First-principles data

r2SCAN+rVV10//rev-vdW-DF2 predicts that the dissociation of adsorbed Al(CH3)F into adsorbed Al(CH3) and F on the Al/Ni-terminated NiAl(110) surface (remark: this method puts whole depositions too far uphill) has a ΔE_rxn (species adsorbed separately) of 0.87 eV. ωB97M-V//r2SCAN+rVV10 gives the reaction N-H* + Hf(OtBu)4 → N-Hf(OtBu)3* + tBuOH (Hf(OtBu)4 = tetrakis(tert-butoxo)hafnium) at a full inhibitor layer of acetic acid (bound by AcOH + NH2* → C2H3O2* + NH3; 4.3 per nm²) on amorphous Si3N4 film surface with NH2 and NH site densities of 4.3 and 4.3 nm⁻², respectively (1.16 nm² periodic slab model) (remark: not checked against measurements; its edge-sharing tetrahedra may be unusually reactive; one patch of a glass that a learned potential made; the slab has a lower form) a ΔE, separated reactants → separated products of 0.87 eV. rev-vdW-DF2 predicts that TiI4(ads) → TiI3(ads) + I(ads) on Al-terminated Al3Ti(110) (remark: this method puts whole depositions too far uphill) has a ΔE_rxn (species adsorbed separately) of -0.10 eV. rev-vdW-DF2 predicts that the reaction CCCCC* → CCC* + C2* on Si-terminated CoSi2(111) (remark: not checked against measurements; the surface itself rearranges) has a ΔE_rxn (species adsorbed separately) of 0.82 eV. HSE06-D3(BJ)//r2SCAN+rVV10 gives the reaction SiH2* → SiH* + H* (decomposition of an adsorbed fragment; the group's H moves to a surface Si atom that is bonded to its site) bridging neighbouring atoms of two dimers in one row (Si and Ge) on otherwise clean Si(001)-2×1 (2.36 nm² cell) (remark: not checked against measurements) a reaction energy to the product at the most stable site found of -0.44 eV. RPBE//rev-vdW-DF2 predicts that the reaction Ti(CH3)Cl3* + H* → TiCl3* + CH4* on Si-terminated C54-TiSi2(111) (remark: this method puts whole depositions too far uphill) has a ΔE_rxn (species adsorbed separately) of -0.81 eV. rev-vdW-DF2 gives BHOC(CH3)(CHC(CH3)(O))* → acac* + BH* on Ni(111) (acac: acetylacetonate) (remark: not checked against measurements) a ΔE_rxn (species adsorbed separately) of 0.61 eV. rev-vdW-DF2 gives the reaction Mo(PhEt)* + O* → Mo(cyclo[C(CHCH3)CHCHCHCHCH])* + OH* on Mo(321) (PhEt: ethylbenzene) (remark: this method puts whole depositions too far uphill) a ΔE_rxn (species adsorbed separately) of 0.20 eV. RPBE//rev-vdW-DF2 gives acetylacetonate transfer from adsorbed Al(CH3CH(CH2)CH3)(acac) to the Al/Ir-terminated IrAl(110) surface leaving adsorbed Al(CH3CH(CH2)CH3) (acac: acetylacetonate) (remark: this method puts whole depositions too far uphill) a ΔE_rxn (species adsorbed separately) of 0.54 eV. optB88-vdW//rev-vdW-DF2 predicts that the reaction CCHCHCHCHC* → CHCHCHCHC* + C* on Ir(111) (remark: not checked against measurements) has a ΔE_rxn (species adsorbed separately) of 0.14 eV. PBE0-D3(BJ) on r2SCAN+rVV10 geometries gives the reaction Si-Si + HF → Si-F + H-Si of one molecule with one Si-Si bond in SiN:H (Si-rich, amorphous, H content 13 at.%, model Si52N56H16) (at one representative 2.34 Å bond, attacked Si coordinated to 3 N and 1 Si, leaving Si coordinated to 3 N and 1 Si at 94°, 101° and 129° to that bond) (remark: the same calculation in r2SCAN+rVV10 missed its lab check on reaction energies; the glass is a bond-switching model; other bonds change too) a net reaction energy E_rxn (reference: molecule in vacuum and empty glass matrix, negative values favorable) of -0.45 eV. optB88-vdW//rev-vdW-DF2 gives the reaction AlCpI* → AlI* + (Cp)* on Al/Rh-terminated RhAl(110) (remark: this method puts whole depositions too far uphill) a ΔE_rxn (species adsorbed separately) of 0.00 eV. r2SCAN+rVV10//rev-vdW-DF2 predicts that the dissociation of adsorbed CHNH into adsorbed HCN and H on the Al/Sc-terminated Al3Sc(111) surface (remark: not checked against measurements) has a ΔE_rxn (species adsorbed separately) of 0.12 eV. optB88-vdW//rev-vdW-DF2 predicts that the transfer of one H atom from adsorbed cyclo[CH2CH2CHCHCH] to the Al-terminated (110) face of Al3Ta to leave adsorbed CpH (remark: not checked against measurements) has a ΔE_rxn (species adsorbed separately) of 0.78 eV. optB88-vdW//rev-vdW-DF2 gives the reaction CH3C(CH2)C(CH2)(CH3)O* → dmbd* + O* on Ru(10-11) (dmbd: 2,3-dimethylbutadiene) (remark: not checked against measurements) a ΔE_rxn (species adsorbed separately) of -1.14 eV. rev-vdW-DF2//r2SCAN+rVV10 gives the reaction HfCl4 → HfCl3* + Cl* at a full inhibitor layer of ethanol (bound by EtOH + OH* → C2H5O* + H2O; 5.9 per nm²), less one molecule per cell, on a-HfO2 with an OH site density of 6.7 sites/nm² (1.19 nm² periodic slab model) (remark: not checked against measurements; one patch of a glass that a learned potential made) a ΔE_rxn (separated reactants → adsorbed products) of -0.48 eV. RPBE//rev-vdW-DF2 predicts that the dissociation of adsorbed AlCl2 into adsorbed AlCl and Cl on the Al/Co-terminated CoAl(110) surface (remark: this method puts whole depositions too far uphill) has a ΔE_rxn (species adsorbed separately) of -0.22 eV. r2SCAN on r2SCAN+rVV10 geometries predicts that the reaction Si-CH3 + H2 → Si-H + CH4 of one molecule with one Si-CH3 bond in amorphous organosilicate dielectric (SiCOH) averaging 0.33 methyl groups per silicon atom (simulated as Si30C10O55H30) (at one 1.83 Å Si–C linkage selected for a low-energy saddle point, target Si bonded to 3 O and 1 C, leaving C to 3 H and 1 Si, with Si–C–X angles of 107°, 112° and 113°) (remark: the same calculation in r2SCAN+rVV10 missed its lab check on reaction energies; the glass is a bond-switching model) has a ΔE_rxn (vs. free molecule + empty glass, by-product removed to the gas phase, negative = favourable) of -0.20 eV. rev-vdW-DF2 predicts that the splitting of surface-bound Al(CH3CH(CH2)CH3)2Cl into the adsorbates Al(CH3CH(CH2)CH3)2 and Cl on θ-CuAl2(001) terminated by aluminum (remark: this method puts whole depositions too far uphill) has a ΔE_rxn (species adsorbed separately) of 0.28 eV. rev-vdW-DF2 predicts that the reaction MoO2(NH2)Cl2* + H* → MoO2(NH2)Cl* + HCl* on Mo/N-terminated β-Mo2N(001) (remark: this method puts whole depositions too far uphill) has a ΔE_rxn (species adsorbed separately) of 0.82 eV. HSE06-D3(BJ)//r2SCAN+rVV10 predicts that the reaction O-H* + AsH3 → O-AsH2* + H2 on amorphous Si2N2O slab bearing NH2 (1.7 nm⁻²), OH (3.4 nm⁻²) and NH (3.4 nm⁻²) (1.18 nm² periodic slab model) (remark: not checked against measurements; its edge-sharing tetrahedra may be unusually reactive; one patch of a glass that a learned potential made; the slab has a lower form) has a ΔE_rxn (separated reactants → adsorbed products) of 0.32 eV, a ΔE, separated reactants → separated products of 0.38 eV, a reaction energy from the separated reactants to the separated products, with the surface annealed of 0.26 eV and an energy of desorption of the volatile product of 0.06 eV. r2SCAN+rVV10//rev-vdW-DF2 predicts that SiHCl(ads) → SiH(ads) + Cl(ads) on Si-terminated NiSi2(111) (remark: not checked against measurements) has a ΔE_rxn (species adsorbed separately) of -0.34 eV. r2SCAN+rVV10//rev-vdW-DF2 predicts that the reaction SiCl3N(CH3)2* → N(CH3)2* + SiCl3* on Si-terminated PtSi(011) (axes b < a < c) (remark: not checked against measurements) has a ΔE_rxn (species adsorbed separately) of -1.13 eV. r2SCAN+rVV10 gives the reaction Si-CH3 + HCl → Si-Cl + CH4 of one molecule with one Si-CH3 bond in carbon-doped oxide (SiCOH) with two CH3 for every three Si (amorphous Si27C18O45H54 model) (one bond selected for low E_product, r = 1.85 Å, θ(Si–C–X) = 111°/111°/111°, nearest neighbors of attacked Si: 3 O and 1 C, of leaving C: 3 H and 1 Si) (remark: this method missed its lab check on reaction energies; the glass is a bond-switching model) a ΔE_rxn (vs. free molecule + empty glass, by-product removed to the gas phase, negative = favourable) of -1.14 eV. rev-vdW-DF2 predicts that the reaction Nb(N(CH3)2)2* → Nb(CH3NCH2)(N(CH3)2)* + H* on Si-terminated NbSi2(10-12) (remark: this method puts whole depositions too far uphill) has a ΔE_rxn (species adsorbed separately) of -0.10 eV. r2SCAN+rVV10//rev-vdW-DF2 predicts that Si2H6* → 2 SiH3* on the Si-terminated TiSi(210) surface (b < c < a) (remark: not checked against measurements; an adsorbate has partly split) has a ΔE_rxn (species adsorbed separately) of -0.15 eV. rev-vdW-DF2//r2SCAN+rVV10 gives the etch step *NbOF2 + *F → NbOF3(g) (the Nb is an adatom, and takes F from the terrace) on Nb(110) with 7.3 F per nm² on its terrace (1.23 nm² cell) (remark: not checked against measurements; its electronic state is in doubt) a net reaction energy after product desorption of 2.69 eV, an energy of reaction to the adsorbed products, desorption energy not included of 0.15 eV and an E(adsorbed product, lowest form found) − E(reactant state) of -0.18 eV. ωB97M-V//r2SCAN+rVV10 predicts that the reaction O-[C4H12NSi]* + Hf(MeCp)2Me(OMe) → O-Hf(MeCp)2(OMe)* + [C4H12NSi]Me (Hf(MeCp)2Me(OMe) = methoxo(methyl)bis(methylcyclopentadienyl)hafnium) at a full inhibitor layer of bis(dimethylamino)dimethylsilane (bound by SiMe2(NMe2)2 + H* → SiC4H12N* + C2H7N; 2.1 per nm²), less one molecule per cell, on a-SiO2 with an OH site density of 4.1 sites/nm² (1.45 nm² periodic slab model) (remark: not checked against measurements; one patch of a glass that a learned potential made; the reference layer relaxed to a lower form; the slab has a lower form) has a ΔE_rxn (separated reactants → adsorbed products) of -0.26 eV and a ΔE, separated reactants → separated products of -0.37 eV. rev-vdW-DF2 predicts that the H-elimination step SiHN(C(CH3)(NCH3))(CH3)(ad) → SiN(C(CH3)(NCH3))(CH3)(ad) + H(ad) on the Ni termination of δ-Ni2Si(100) (axis convention b < a < c) (remark: not checked against measurements; the surface itself rearranges) has a ΔE_rxn (species adsorbed separately) of 0.05 eV. r2SCAN+rVV10//rev-vdW-DF2 gives cleavage of the bond between Al and the CH3CH(CH3)O ligand in Al(CH3CH(CH3)O)I* yielding AlI* and CH3CH(CH3)O* on Al-terminated γ-TiAl(110) (remark: this method puts whole depositions too far uphill; the slab's lower magnetic state isn't used) a ΔE_rxn (species adsorbed separately) of 0.39 eV. r2SCAN+rVV10//rev-vdW-DF2 gives the reaction Al(CH3)2Cl* → Al(CH3)2* + Cl* on Cu(111) (remark: this method puts whole depositions too far uphill) a ΔE_rxn (species adsorbed separately) of 0.16 eV. r2SCAN+rVV10//rev-vdW-DF2 gives surface decomposition of MoOBr2* to MoOBr* + Br* on the Si termination of tetragonal-phase MoSi2(112) (remark: this method puts whole depositions too far uphill) a ΔE_rxn (species adsorbed separately) of -0.59 eV.